Calculated properties

Calculations on monolayer AlSe (GaSe type) on monolayer ZrS2, antiparallel-stacked, AbC BaaB (sites lettered from the bottom, anions in capitals, strained to a common lattice) with HSE06-D3(BJ) on r2SCAN+rVV10 geometries (remark: not checked against measurements; sensitive to the layer spacing, which this method didn't relax) yield an energy relative to AbC AccA stacking of 17.63 meV per unit cell.

Calculations on a bilayer of GaSe-type Ga2SSe (Se-Ga-Ga-S from the bottom) on PtSe2 in AbC CbbC stacking (sites lettered from the bottom, anions in capitals, strained to a common lattice) with HSE06-D3(BJ) on r2SCAN+rVV10 geometries (remark: not checked against measurements; sensitive to the layer spacing, which this method didn't relax) yield an energy relative to AbC AccA stacking of 131.80 meV per unit cell.

With r2SCAN+rVV10, we obtain for a bilayer of GaSe-type GaInS2 (S-Ga-In-S from the bottom) on ZrS2 with its upper layer shifted 7/12 of the cell's long diagonal from AbC CbbC stacking (sites lettered from the bottom, anions in capitals, strained to a common lattice, AbC AccA is at 1/3) (remark: not checked against measurements) an energy relative to AbC AccA stacking of 16.42 meV per unit cell, an interlayer distance between facing atomic planes of 3.173 Å and an electrostatic potential difference (vacuum above minus vacuum below) of -417.8 mV.

Calculations on an antiparallel bilayer of GaSe-type AlS on PtS2 in AbC CbbC stacking (sites lettered from the bottom, anions in capitals, strained to a common lattice) with rev-vdW-DF2 (remark: not checked against measurements) yield an energy relative to AbC AccA stacking of 76.97 meV per unit cell, an interlayer distance between facing atomic planes of 3.689 Å and an electrostatic potential difference (vacuum above minus vacuum below) of 83.7 mV.